Simulation summary

crystal  case  theory  remark  result
amorphous Si3N4 with 4.3 NH2 and 4.3 NH per nm²  MoOF4 adsorbed, 1.16 nm² cell  transition-state theory on rev-vdW-DF2//r²SCAN+rVV10  not checked against measurements; an electron probably moves on adsorption; one patch of a glass that a learned potential made; the slab has a lower form  Arrhenius parameter E_a of molecular desorption at 250 °C 1.22 eV; log10[k_des,mol (s⁻¹)] at 150 °C 2.5; log10[k_des,mol (s⁻¹)] at 250 °C 5.3; log10[k_des,mol (s⁻¹)] at 350 °C 7.2; log10[k_des,mol (s⁻¹)] at 450 °C 8.5
clean TiN(100) surface  MoCl5 adsorbed on a full inhibitor layer of thiophene (bound by thiophene → C4H3S* + ½ H2; 3.9 per nm²), less one molecule per cell,, 1.78 nm² supercell  transition-state theory on optB88-vdW//r²SCAN+rVV10  not checked against measurements; its electronic state is in doubt; with estimated vibrations  Arrhenius parameter E_a of molecular desorption at 400 °C 3.49 eV; log10[k_des,mol (s⁻¹)] at 250 °C -14.4; log10[k_des,mol (s⁻¹)] at 400 °C -6.9; log10[k_des,mol (s⁻¹)] at 550 °C -2.1